DFT results

formula, symmetry, case, method, remark, result
CsRb3, Fm-3m, "(110) surface, 4.0 Å film", revPBE, "doubtful: the k-mesh, or the interpolation on it, may be too coarse", density of states within about 0.2 eV of the Fermi level 0.875 states/eV per atom
bulk Janus 3R-MoSSe, -, "two-dimensional structure, 1 ML", PBE+D3(BJ), -, cleavage energy 0.57 J/m2
Bi5SbTe9, -, "point defect V(Te)^{0} (site 5 of 9) in a sheet, 30-site supercell", r²SCAN, -, electron affinity 4.31 eV
NaAg2Br2I, P3m1, "neutral Ag interstitial, 24-atom cell, from the pure elements", PBE+D3(BJ), doubtful: it includes the strain energy of another functional's geometry, formation energy 2.07 eV